Computed values

With DFT (r2SCAN), we obtain for a regular Si-Si bond with added F near the interface of Si4O5N2 on Si(001) (d_int = 1.0 Å (in Si, from interface #1)) (remark: one site in one model; the defect moves or rebonds away from this site; not checked against measurements) an E_b (relative to F_i at 5.3 Å depth in Si, E_F = E_C of Si, positive if bound) of 1.38 eV.